Calculated properties

Calculations on sinoite (disilicon dinitride oxide) with PET-MAD-S 1.6 (machine-learned potential) yield a lattice thermal conductivity (κxx + κyy + κzz)/3 at room temperature of 79.09 W/(m·K) and a lattice thermal conductivity (κxx + κyy + κzz)/3 at room temperature with one isotope per element of 80.42 W/(m·K).